DFT results

Within r2SCAN+rVV10, HfSnPtSe6 in P312 is found to have a CBM effective mass of 0.64 m_0.